DFT results

LDA predicts that MgCd$_3$S$_2$Se$_2$ [R3m] ((0001) biaxial strain, ε = -2%) has an energy difference ΔE with respect to the unstrained lattice of 6.768 meV per atom and a direction-averaged in-plane stress σ$_{ip}$ (positive for tension) of -2.715 GPa.
LDA predicts that antiperovskite Sr$_3$SnO ((001) biaxial strain, ε = +2.4%) has an energy difference ΔE with respect to the unstrained lattice of 10.27 meV per atom and a direction-averaged in-plane stress σ$_{ip}$ (positive for tension) of 2.595 GPa.
r2SCAN+D3(BJ) predicts that chalcopyrite lithium indium telluride [I-42d] ((110) biaxial strain, ε = +2.4%) has an energy difference ΔE with respect to the unstrained lattice of 5.820 meV per atom and a direction-averaged in-plane stress σ$_{ip}$ (positive for tension) of 1.186 GPa.
r²SCAN gives ScAl$_4$N$_5$ [I-4m2] (-2.25% strain along [100], no Poisson relaxation) an energy difference ΔE with respect to the unstrained lattice of 7.288 meV per atom and a uniaxial stress σ (positive in tension) of -9.095 GPa.
r²SCAN predicts that RbO$_2$Cl [Cmcm] (shear strain of +3.6% between the [001] and [100] directions) has an energy difference ΔE with respect to the unstrained lattice of 0.461 meV per atom and a shearing stress of 0.206 GPa.
MACE-MPA-0 (machine-learned potential) predicts that Cs2NaFeCl6 double perovskite [Fm-3m] (+2.25% shear strain between [001] and [110]) has an energy difference ΔE with respect to the unstrained lattice of 0.400 meV per atom and a shearing stress of 0.198 GPa.
r²SCAN gives CdAs2 [I4122] (-1.5% uniaxial strain along [110]) an energy difference ΔE with respect to the unstrained lattice of 1.219 meV per atom and a uniaxial stress σ (positive in tension) of -1.025 GPa.
GGA-PBEsol gives In5GaAl2O12 [P1] (+1% biaxial strain in the (100) plane) an energy difference ΔE with respect to the unstrained lattice of 1.716 meV per atom and a direction-averaged in-plane stress σ$_{ip}$ (positive for tension) of 2.361 GPa.
GGA-PBEsol predicts that Ca$_2$SnO$_4$ (calcium orthostannate) [Pbam] ((001) in-plane biaxial strain of +3%, no out-of-plane cell relaxation) has an energy difference ΔE with respect to the unstrained lattice of 20.06 meV per atom and a direction-averaged in-plane stress σ$_{ip}$ (positive for tension) of 7.714 GPa.
LDA predicts that MgTe (magnesium telluride) [R-3m] ((0001) in-plane biaxial strain of +1%, no out-of-plane cell relaxation) has an energy difference ΔE with respect to the unstrained lattice of 1.708 meV per atom and a direction-averaged in-plane stress σ$_{ip}$ (positive for tension) of 0.857 GPa.
r2SCAN+rVV10 predicts that MgZnIn$_4$O$_8$ [F-43m] (-2.25% strain along [111], no Poisson relaxation) has an energy difference ΔE with respect to the unstrained lattice of 5.244 meV per atom and a uniaxial stress σ (positive in tension) of -5.970 GPa.
r²SCAN gives Mg$_2$Sn$_2$P$_3$As [C2] ((001) in-plane biaxial strain of +2.25%, no out-of-plane cell relaxation) an energy difference ΔE with respect to the unstrained lattice of 10.79 meV per atom and a direction-averaged in-plane stress σ$_{ip}$ (positive for tension) of 2.865 GPa.
HSE gives α-WSnO$_4$ ((001) in-plane biaxial strain of +1.5%, no out-of-plane cell relaxation) an energy difference ΔE with respect to the unstrained lattice of 3.360 meV per atom and a direction-averaged in-plane stress σ$_{ip}$ (positive for tension) of 2.570 GPa.
PBEsol+D3(BJ) predicts that Mg$_2$Zn$_2$S$_3$Te [R3m] ((0001) biaxial strain, ε = +1.5%) has an energy difference ΔE with respect to the unstrained lattice of 3.334 meV per atom and a direction-averaged in-plane stress σ$_{ip}$ (positive for tension) of 1.619 GPa.
GGA-PBEsol gives orthorhombic perovskite BTO (shear strain of +3.38% between the [100] and [001] directions) an energy difference ΔE with respect to the unstrained lattice of 4.475 meV per atom and a shearing stress of 3.583 GPa.
r²SCAN gives CdSiBi$_2$ [I-42d] (+2% strain along [100], no Poisson relaxation) an energy difference ΔE with respect to the unstrained lattice of 2.463 meV per atom and a uniaxial stress σ (positive in tension) of 1.161 GPa.